{"compound": "BeS", "space_group": "P3̄m1", "system": "-1% biaxial strain in the (0001) plane", "method": "GLLB-SC", "calculated smallest direct gap [eV]": 6.832}
{"compound": "SnLiCsBr₄Cl₂", "space_group": "C2", "system": "-1% biaxial strain in the (001) plane", "method": "DD-RSH-CAM", "calculated smallest direct gap [eV]": 5.408}
{"compound": "AlAg₂Sr₂", "space_group": "Immm", "method": "HSE06", "lowest optical phonon at the zone centre (negative if imaginary) [cm⁻¹]": 75.15}
{"compound": "ZrCoZn", "space_group": "Cmcm", "method": "r²SCAN", "density of states within about 0.2 eV of the Fermi level [states/eV per atom]": 0.543}
{"compound": "Au3Cu2", "space_group": "Immm", "method": "HSE06", "density of states within about 0.2 eV of the Fermi level [states/eV per atom]": 0.221}
{"compound": "ZrHf₃C", "space_group": "Pm3̄m", "method": "MACE-MPA-0 (machine-learned potential)", "remark": "without LO-TO splitting", "top optical phonon [cm-1]": 418}
{"compound": "Zn₆Ir", "space_group": "Fm3̄m", "method": "vdW-DF-cx", "volume [Å³/atom]": 14.9}
{"compound": "PdTlRbF₃Br", "space_group": "Pm", "system": "+1% biaxial strain in the (001) plane", "method": "DD-r2SCANH", "calculated smallest direct gap [eV]": 4.553}
{"compound": "tetragonal WBaO₄", "system": "at 1.5 GPa", "method": "PBEsol", "static permittivity": 9.2, "measured": "WBaO4 (scheelite, I41/a) at ambient pressure: static permittivity 8.1 (ceramic, at microwave frequency)"}
{"compound": "Nb₄CN₃", "space_group": "P3̄m1", "method": "PBEsol", "bulk modulus [GPa]": 333}
{"compound": "CuCs", "space_group": "Pm3̄m", "method": "PBEsol", "remark": "without LO-TO splitting", "top optical phonon [cm-1]": 74}
{"compound": "Hf2ZrTe3S2Se", "space_group": "Cm", "method": "optB88-vdW", "volume [Å³/atom]": 28.3}